Simulation summary

1. MgYZn2Hg in I-4m2: DFT-HSE06 (remark: without LO-TO splitting) highest zone-center phonon frequency 241 cm-1